DFT results

Al31SbN32 (P-43m); r2SCAN; net spin moment: 0.0 μB/atom
Y5SiSe5 (C2/m); r2SCAN+rVV10; net spin moment: 0.0 μB/atom
Cs2SiAs2 (Ibam); rev-vdW-DF2; net spin moment: 0.0 μB/atom
Y5Tl2Bi2 (Cmce); r2SCAN+rVV10 (remark: the magnetic order is undecided); net spin moment: 0.1 μB/atom
La3In5O12 (Ia-3d); HSE06+D3; net spin moment: 0.0 μB/atom
NaSc3Se4 (P63/mmc); r2SCAN+rVV10; net spin moment: 0.0 μB/atom
Sc2FeRh5B2 (P4/mbm); r2SCAN; net spin moment: 0.5 μB/atom; vs measured: saturation moment per atom 0.33 μB (ordered Ti3Co5B2 type, maximum measured value)
Sr2ZrSn(BO3)4 (R-3); HSE06; net spin moment: 0.0 μB/atom